Calculated properties

Al2 In1 N3 (Cc) (+1.5% biaxial strain in (010), no Poisson relaxation) was studied in LAK (remark: doubtful), where its hole mass (harmonic mean over directions) equals 0.824 m_e.